* AgAuPdSn (100) surface [Pmn21], 7.0 Å film: AM05 (remark: doubtful: it includes the strain energy of another functional's geometry) γ_surf 0.97 J/m^2
* ordered Mg0.5Zn0.5O (010) surface [Pmc21], 17.0 Å film: LDA (remark: doubtful: it includes the strain energy of another functional's geometry) γ_surf 1.17 J/m^2
* tetragonal BaPbO3 [I4/mcm]: PBE+D3 (remark: doubtful: it includes the strain energy of another functional's geometry) formation energy from the elements -1.72 eV per atom
* BaAl2B2O7 [R32]: PBEsol lattice constant a 5.011 Å, cell length c 24.54 Å [experiment: a = 5.001, c = 24.387 Å (single crystal)]
* MoReS4 [C2/m]: PBE+D3(BJ) formation energy from the elements -0.71 eV per atom
* Hf4CN3 (010) surface [C2/m], 8.1 Å film: PET-OMat-S (machine-learned potential) γ_surf 2.55 J/m^2
* HfO2 (100) surface [P42/nmc], 5.4 Å film: PBE mean distance to the closest neighbouring atom 2.074 Å, slab thickness d between the centres of the outermost atoms 3.856 Å, shortest interatomic distance 2.048 Å
* Si2GeN4 (010) surface [P21/m], 5.9 Å film: PBE electron affinity χ 4.48 eV